According to transition-state theory on r2SCAN-D4//PBE0-D3(BJ), the gas-phase reaction Pt(Me-amd)2 + H2O → Pt(OH)(Me-amd) + HMe-amd (Me-amd: N,N'-dimethylacetamidinato) (remark: not checked against measurements; the saddle lies below the separated products; the barrier from the reactants' complex may be much higher) has a log10 of the pseudo-first-order rate constant in s⁻¹ at 100 Pa of co-reactant and 200 °C of -5.5, a log10 of the pseudo-first-order rate constant in s⁻¹ at 100 Pa of co-reactant and 300 °C of -3.3 and a log10 of the pseudo-first-order rate constant in s⁻¹ at 100 Pa of co-reactant and 400 °C of -2.4.